Computed values

With r2SCAN, we obtain for the O vacancy (VO) in hexagonal lanthanum(III) oxide (O sublattice position coordinated by 4 La atoms, mean separation 2.39 Å, total spin magnetization 0 μB (charge state +2), 1 μB (charge state +1), metastable state of the +1 defect) a mass-weighted displacement ΔQ between the charge states (+2/+1) of 3.52 amu^½ Å and a largest displacement of an atom between the charge states (+2/+1) of 0.18 Å.
Calculations on a freestanding Hf0.5Zr0.5O2 membrane with (-111) faces and 5 cation layers, derived from the monoclinic P21/c polymorph (Hf and Zr ordered in alternating planes, 4 × (O → 2 F) per face per 44 Å² surface cell) with PBEsol on r2SCAN+rVV10 geometries (remark: not checked against measurements) yield a surface energy (mean of both faces, relative to the crystal and free HF and H2O at 0 K) of -0.93 J/m2, an energy relative to the bulk monoclinic (P21/c) phase and free HF and H2O at 0 K of -254.2 meV per cation, an energy change from the bare film (per O replaced by 2 F, taking up HF and giving off H2O, negative if favorable) of -1.409 eV and a magnitude of the difference between its faces' vacuum levels of 0.05 eV.
With PBEsol ΔSCF on r2SCAN+rVV10 geometries, we obtain for a surface Al atom (bonded to 6 Ru and 2 Al, and to O of the adsorbate; level with the adsorbate-free surface's top heavy atom; one of 3 alike) beside reacted O3 (split into 3 × O (on Al and Ru)) on bare RuAl(110) (coverage 1.00 per nm²) (remark: its lab check passed, but had no case like this; its calibration, in a metal, may not carry over; other products may be lower) a core-level Al 2p3/2 binding energy (from the Fermi level, calibrated to one measured line) of 71.98 eV.
With transition-state theory on CCSD(T)//PBE0-D3(BJ), we obtain for the gas-phase reaction Cu(OiPr) → CuH + Me2CO (remark: not checked against measurements) a log10 of the high-pressure rate constant in s⁻¹ (200 °C) of 2.8, a log10 of the high-pressure rate constant in s⁻¹ (300 °C) of 4.7 and a log10 of the high-pressure rate constant in s⁻¹ (400 °C) of 6.0.
With HSE06 on r2SCAN geometries, we obtain for a Zn atom (bonded to 4 O; 3.38 Å from the defect) at interstitial H (charge -1; as a hydroxyl; nearest metals In at 2.4 Å, In at 2.5 Å, Zn at 2.6 Å, Zn at 2.8 Å and Ga at 3.1 Å) in amorphous InGaZnO4 of low density (5.24 g/cm³) (remark: such values missed their lab check; a learned potential made the glass; metals trap two of the electrons, and in HSE06 such forms are almost never as stable as charge +1; includes a lasting rearrangement of the glass) a quadrupole coupling C_Q of ⁶⁷Zn of 32.4 MHz.
With transition-state theory on ωB97M-V//r2SCAN+rVV10, we obtain for the reaction [C2H2N3]* + Hf(NMe2)4 → NMe2* + [C2H2N3]Hf(NMe2)3 (Hf(NMe2)4 = tetrakis(dimethylamido)hafnium) at a full inhibitor layer of 1,2,4-triazole (bound by triazole + NH2* → C2H2N3* + NH3; 3.4 per nm²) on amorphous Si3N4 with 4.3 NH2 and 4.3 NH per nm² (1.16 nm² cell, gas at 10 Pa) (remark: not checked against measurements; its edge-sharing tetrahedra may be unusually reactive; one patch of a glass that a learned potential made; the slab has a lower form; with estimated vibrations) a log10 of the net rate per site in s⁻¹, ignoring competing reactions (150 °C) of -10.7, a log10 of the net rate per site in s⁻¹, ignoring competing reactions (250 °C) of -9.9 and a log10 of the net rate per site in s⁻¹, ignoring competing reactions (350 °C) of -9.4.
With RPBE//rev-vdW-DF2, we obtain for SiClI3* → SiClI2* + I* on the Si-terminated C54-TiSi2(111) surface (remark: not checked against measurements) a reaction energy (each species adsorbed separately) of -1.02 eV.
With r2SCAN+rVV10 + harmonic transition-state theory on rescaled r2SCAN geometries and vibrations, we obtain for B_i diffusion in rhodium silicide in Pnma, #62 (parallel to [100], where diffusion is fastest, B2H6 and H2 partial pressures of 1 bar each, dilute-solution approximation, ignoring compound formation) (remark: not checked against measurements) a log10 of the permeability in atoms/(m s) (100 °C) of -1.7 and a log10 of the permeability in atoms/(m s) (400 °C) of 11.4.
Calculations on reacted SiMe3Cl (split into C3H9Si (on O) and Cl (on Hf)) on clean monoclinic HfO2(001) surface (adsorption density 0.95 nm⁻²) with r2SCAN on r2SCAN+rVV10 geometries (remark: the surface is metastable, as it has a lower form; other products may be lower) yield a shift of the vacuum level by the adsorbate (relative to the adsorbate-free surface) of -0.25 eV.
Calculations on an In atom (bonded to 5 O; 3.89 Å from the defect) at an O vacancy holding one H (charge +1; as H on metal; the missing O was bonded to 1 In and 3 Zn; nearest metals Zn at 1.9 Å, Zn at 2.0 Å, Zn at 2.2 Å, In at 2.4 Å and Zn at 3.0 Å) in amorphous indium zinc oxide with an atomic In:Zn ratio of 1:1 with r2SCAN (remark: such values missed their lab check, which had only other elements; a learned potential made the glass) yield a quadrupole coupling C_Q of ¹¹⁵In of 166 MHz and a field-gradient asymmetry η of 0.60.
Calculations on the gas-phase dissociation SnH2(NMe2)2 → SnH2(NMe2) + NMe2 with B2GP-PLYP-D3(BJ)//ωB97X-D3(BJ) (remark: not checked against measurements) yield a bond dissociation energy at 0 K of 2.48 eV.
With r2SCAN+rVV10//rev-vdW-DF2, we obtain for the reaction cyclo[CH2CHCHCHCHCH]* → C6H6* + H* on Ru/Si-terminated CsCl-type RuSi(110) (remark: not checked against measurements) a reaction energy (each species adsorbed separately) of -0.01 eV.
Calculations on dissociative electron capture by gaseous PdF3 to give PdF2 + F⁻ with r2SCAN-D4//ωB97X-D3(BJ) (remark: not checked against measurements; a ground state's spin is unsure) yield a thermochemical threshold energy at 0 K of -0.90 eV.
With unimolecular rate theory on ωB97M(2)//PBE0-D3(BJ), we obtain for gaseous CH3CHNCH3 (10 Pa in 100 Pa of N2) (remark: the same calculation in ωB97M-V missed its lab check on main-group rates; faster routes may be missing) a log10 of an upper bound on the total one-step unimolecular decomposition rate in s⁻¹ (100 °C) of -25.4, a log10 of an upper bound on the total one-step unimolecular decomposition rate in s⁻¹ (200 °C) of -16.1, a log10 of an upper bound on the total one-step unimolecular decomposition rate in s⁻¹ (300 °C) of -10.0, a log10 of an upper bound on the total one-step unimolecular decomposition rate in s⁻¹ (400 °C) of -5.9 and a temperature at which an upper bound on the total one-step unimolecular decomposition rate reaches 0.01 s⁻¹ of 540 °C.
Calculations on O-vacancy defect in a-In-Ga-Zn-O of metal composition In:Ga:Zn = 3:1:2 (atomic) with DD-PBE0 (remark: a learned potential made the glass; not checked against measurements) yield a standard deviation over samples of the long-range migration barrier from the deepest site (charge +2) of 0.23 eV.
Calculations on F atom elimination from AsHF upon gas-phase electron capture to leave the AsH⁻ anion with PBE0-D3(BJ)//ωB97X-D3(BJ) (remark: not checked against measurements) yield a thermochemical threshold energy at 0 K of 3.12 eV.